DFT results

Crystal  Method  Remark  Result
a single In adatom on Ru(0001), with a full layer of H in fcc hollows  transition-state theory on r2SCAN+rVV10  this method missed its lab check on barriers; only a scale, as the barrier is under 3 kT  site-to-site jump frequency per path along the easiest direction at 100 °C 1e+11 s⁻¹; site-to-site jump frequency per path along the easiest direction at 250 °C 2e+11 s⁻¹; site-to-site jump frequency per path along the easiest direction at 400 °C 3e+11 s⁻¹
single Ag adatom on Ti(0001) with both in-plane lattice constants reduced by 1.5%  transition-state theory on RPBE with PBEsol's prefactor  not checked against measurements; only a scale, as the barrier is under 3 kT  site-to-site jump frequency per path along the easiest direction at 25 °C 6.4e+11 s⁻¹; site-to-site jump frequency per path along the easiest direction at 100 °C 7.5e+11 s⁻¹; site-to-site jump frequency per path along the easiest direction at 250 °C 9.2e+11 s⁻¹; site-to-site jump frequency per path along the easiest direction at 400 °C 1e+12 s⁻¹
single Co adatom on Mo(110) with both in-plane lattice constants reduced by 3%  transition-state theory on RPBE with r2SCAN+rVV10's prefactor  not checked against measurements; functionals disagree on its spin  site-to-site jump frequency per path along the easiest direction at 25 °C 59000 s⁻¹; site-to-site jump frequency per path along the easiest direction at 100 °C 2e+06 s⁻¹; site-to-site jump frequency per path along the easiest direction at 250 °C 1.1e+08 s⁻¹; site-to-site jump frequency per path along the easiest direction at 400 °C 1.1e+09 s⁻¹
Al_1 on Ta(100)  transition-state theory on r2SCAN+rVV10  this method missed its lab check on barriers  site-to-site jump frequency per path along the easiest direction at 25 °C 3.8e-12 s⁻¹; site-to-site jump frequency per path along the easiest direction at 100 °C 2.9e-07 s⁻¹; site-to-site jump frequency per path along the easiest direction at 250 °C 0.11 s⁻¹; site-to-site jump frequency per path along the easiest direction at 400 °C 130 s⁻¹
a single Ni adatom on W(110) under 1.5% of biaxial tension  transition-state theory on PBEsol with r2SCAN+rVV10's prefactor  not checked against measurements  site-to-site jump frequency per path along the easiest direction at 25 °C 2900 s⁻¹; site-to-site jump frequency per path along the easiest direction at 100 °C 150000 s⁻¹; site-to-site jump frequency per path along the easiest direction at 250 °C 1.3e+07 s⁻¹; site-to-site jump frequency per path along the easiest direction at 400 °C 1.5e+08 s⁻¹
a single Zn adatom on Hf(0001)  transition-state theory on PBEsol  the same calculation in r2SCAN+rVV10 missed its lab check on barriers; only a scale, as the barrier is under 3 kT  site-to-site jump frequency per path along the easiest direction at 400 °C 1.4e+11 s⁻¹
single W adatom on 1 ML pseudomorphic Ru/Ir(111)  transition-state theory on RPBE with r2SCAN+rVV10's prefactor  not checked against measurements; the added element's arrangement is assumed  site-to-site jump frequency per path along the easiest direction at 25 °C 160 s⁻¹; site-to-site jump frequency per path along the easiest direction at 100 °C 17000 s⁻¹; site-to-site jump frequency per path along the easiest direction at 250 °C 3.7e+06 s⁻¹; site-to-site jump frequency per path along the easiest direction at 400 °C 7.3e+07 s⁻¹
Fe_1 on Zr(0001)  transition-state theory on RPBE with PBEsol's prefactor  the same calculation in r2SCAN+rVV10 missed its lab check on barriers; the adatom is metastable, as it's lower once it enters or rearranges the surface; functionals disagree on its spin; the slab's magnetism may be an artefact  site-to-site jump frequency per path along the easiest direction at 25 °C 4.2e+08 s⁻¹; site-to-site jump frequency per path along the easiest direction at 100 °C 2.6e+09 s⁻¹; site-to-site jump frequency per path along the easiest direction at 250 °C 2e+10 s⁻¹; site-to-site jump frequency per path along the easiest direction at 400 °C 6.2e+10 s⁻¹
single Co adatom on 1 ML pseudomorphic Ir/Rh(111)  transition-state theory on PBEsol  not checked against measurements; the added element's arrangement is assumed  site-to-site jump frequency per path along the easiest direction at 25 °C 1.4e+08 s⁻¹; site-to-site jump frequency per path along the easiest direction at 100 °C 1.1e+09 s⁻¹; site-to-site jump frequency per path along the easiest direction at 250 °C 1.1e+10 s⁻¹; site-to-site jump frequency per path along the easiest direction at 400 °C 4e+10 s⁻¹
Os_1 on Pt(100)  transition-state theory on r2SCAN+rVV10  this method missed its lab check on barriers; the adatom is metastable, as it's lower once it enters or rearranges the surface  site-to-site jump frequency per path along the easiest direction at 25 °C 1.6e-15 s⁻¹; site-to-site jump frequency per path along the easiest direction at 100 °C 4.7e-10 s⁻¹; site-to-site jump frequency per path along the easiest direction at 250 °C 0.00082 s⁻¹; site-to-site jump frequency per path along the easiest direction at 400 °C 2.3 s⁻¹
adsorbed Al monomer on the clean (0001) surface of beta-Si3N4  transition-state theory on rev-vdW-DF2 with r2SCAN+rVV10's prefactor  the same calculation in r2SCAN+rVV10 missed its lab check on barriers; it lies within the top layers, so is no ordinary adatom; the surface is metastable, as it has a lower form  site-to-site jump frequency per path along the easiest direction at 25 °C 1.1e-10 s⁻¹; site-to-site jump frequency per path along the easiest direction at 100 °C 4.5e-06 s⁻¹; site-to-site jump frequency per path along the easiest direction at 250 °C 0.83 s⁻¹; site-to-site jump frequency per path along the easiest direction at 400 °C 700 s⁻¹
isolated Cu adatom on Al(111) with 25% W in the top layer  transition-state theory on RPBE with r2SCAN+rVV10's prefactor  not checked against measurements; the adatom is metastable, as it's lower once it enters or rearranges the surface; the added element's arrangement is assumed  site-to-site jump frequency per path along the easiest direction at 25 °C 3.3e+06 s⁻¹; site-to-site jump frequency per path along the easiest direction at 100 °C 4.7e+07 s⁻¹; site-to-site jump frequency per path along the easiest direction at 250 °C 9.9e+08 s⁻¹; site-to-site jump frequency per path along the easiest direction at 400 °C 5.3e+09 s⁻¹
Ge/ZrN(100) (single adatom, bare surface)  transition-state theory on rev-vdW-DF2 with r2SCAN+rVV10's prefactor  the same calculation in r2SCAN+rVV10 missed its lab check on barriers; the program warned about an electronic state  site-to-site jump frequency per path along the easiest direction at 25 °C 4.1e-12 s⁻¹; site-to-site jump frequency per path along the easiest direction at 100 °C 2.7e-07 s⁻¹; site-to-site jump frequency per path along the easiest direction at 250 °C 0.087 s⁻¹; site-to-site jump frequency per path along the easiest direction at 400 °C 97 s⁻¹
Mg/TaC(100) (single adatom, bare surface)  transition-state theory on rev-vdW-DF2 with r2SCAN+rVV10's prefactor  the same calculation in r2SCAN+rVV10 missed its lab check on barriers  site-to-site jump frequency per path along the easiest direction at 25 °C 1.5e+09 s⁻¹; site-to-site jump frequency per path along the easiest direction at 100 °C 6.6e+09 s⁻¹; site-to-site jump frequency per path along the easiest direction at 250 °C 3.5e+10 s⁻¹; site-to-site jump frequency per path along the easiest direction at 400 °C 8.9e+10 s⁻¹
single Au adatom on Cu(111) with both in-plane lattice constants reduced by 1.5%  transition-state theory on RPBE with r2SCAN+rVV10's prefactor  not checked against measurements; only a scale, as the barrier is under 3 kT  site-to-site jump frequency per path along the easiest direction at 25 °C 1.4e+11 s⁻¹; site-to-site jump frequency per path along the easiest direction at 100 °C 2.2e+11 s⁻¹; site-to-site jump frequency per path along the easiest direction at 250 °C 3.5e+11 s⁻¹; site-to-site jump frequency per path along the easiest direction at 400 °C 4.5e+11 s⁻¹
single Zn adatom on α-quartz SiO2(0001) with 9.7 geminal silanols per nm²  transition-state theory on r2SCAN+rVV10  this method missed its lab check on barriers; the adatom is only metastable, as it can react with the surface; the prefactor is assumed, and may be tenfold off; only a scale, as the barrier is under 3 kT  site-to-site jump frequency per path along the easiest direction at 25 °C 5.1e+11 s⁻¹; site-to-site jump frequency per path along the easiest direction at 100 °C 1.1e+12 s⁻¹; site-to-site jump frequency per path along the easiest direction at 250 °C 2.6e+12 s⁻¹; site-to-site jump frequency per path along the easiest direction at 400 °C 4.7e+12 s⁻¹